Co4NbTa3Ge4 in P-43m (+0.5% [110] uniaxial strain) was studied in r2SCAN meta-GGA, where its cell volume per atom equals 15.2 Å³ per atom.
CaScCo2Pb2 in P-3m1 was studied in PET-OMat-S (machine-learned potential), where its K0 equals 60 GPa.
Within HSE06 hybrid DFT, BeNaAs in P4/nmm is found to have a calculated band gap of 1.98 eV.
AlMo3CN in P-3m1 was studied in PET-OMAD-S (machine-learned potential) (remark: doubtful: it relaxed to a cell whose proportions differ from the given one's by over 8%; without LO-TO splitting), where its highest Γ-point phonon frequency equals 698 1/cm.
Within DFT (PBEsol), Al2VNb5 in I4/mmm is found to have a cell volume per atom of 16.5 Å³ per atom.
GaCl2Br in C2/m was studied in PET-OMAD-S+D3(BJ) (machine-learned potential) (remark: without LO-TO splitting), where its highest Γ-point phonon frequency equals 425 1/cm.
GaAuYLi in F-43m was studied in HSE06 hybrid DFT, where its calculated band gap equals 0.44 eV.
Within HSE06 hybrid DFT, Mn2CaP2 in P-3m1 (remark: doubtful: it relaxed to a cell whose proportions differ from the given one's by over 8%) is found to have a lowest zone-center optical phonon frequency (negative if imaginary) of 125.0 1/cm.
BiLi4K2As in Pmm2 was studied in HSE06 hybrid DFT (remark: without LO-TO splitting), where its highest Γ-point phonon frequency equals 430 1/cm.
MgHg2CdTe4 in I-4 was studied in MACE-MPA-0 (machine-learned potential), where its elastic stiffness c44 equals 19.24 GPa, its Hill-averaged Poisson ratio equals 0.330, its polycrystalline longitudinal sound velocity equals 2.971 km/s, its polycrystalline shear wave velocity equals 1.495 km/s and its Debye temperature derived from elastic moduli equals 150.7 K.
Within DFT (PBEsol), BiSrRb in P4/nmm is found to have a VRH shear modulus G of 7.00 GPa, an E_VRH of 18.14 GPa, an elastic stiffness c11 of 28.17 GPa, an elastic stiffness c12 of 3.49 GPa and an elastic stiffness c13 of 11.34 GPa.
CdScTlF6 in P312 was studied in DFT (PBEsol), where its me* equals 0.70 mₑ.
Within PET-OMat-S (machine-learned potential), Ca2As2O7 in P-1 is found to have a cell volume per atom of 13.6 Å³ per atom.
Ba2SeH2 in I4/mmm (-1% (100) biaxial strain) was studied in HSE06 hybrid DFT, where its length of lattice vector c equals 13.70 Å, its density ρ equals 4.950 g/cm^3, its mean nearest-neighbour distance equals 2.788 Å, its shortest Ba–neighbor distance in the first coordination shell equals 2.615 Å, its d_max from Ba to its first coordination shell equals 2.626 Å and its strain component in the direction normal to (100) equals 0.392 %.
Within DFT (PBEsol), Sn2Ni2CaO7 in I4/mmm (remark: not the ground state) is found to have a cell volume per atom of 11.7 Å³ per atom.
Within vdW-DF2, PtSn2S3Se3 in Cm (P = 1 GPa) is found to have a calculated band gap of 0.52 eV.